With HSE06 hybrid DFT, we obtain for O interstitial near the amorphous ZrO<sub>2</sub>/amorphous Al<sub>2</sub>O<sub>3</sub> interface (5.1 Å from interface 2 in a-Al<sub>2</sub>O<sub>3</sub>, bonded to 2 O for q = +2 and to 3 Al for q = -2) (remark: one site in one model; a metastable level; the defect moves or rebonds away from this site; this method missed its lab check) a (0/-1) charge transition level above the a-ZrO<sub>2</sub> VBM of 2.26 eV, an E<sub>CBM</sub>(a-ZrO<sub>2</sub>) − ε(0/-1) of 2.81 eV, a (0/-1) charge transition level above the a-Al<sub>2</sub>O<sub>3</sub> VBM of 1.95 eV and an E<sub>CBM</sub>(a-Al<sub>2</sub>O<sub>3</sub>) − ε(0/-1) of 3.48 eV.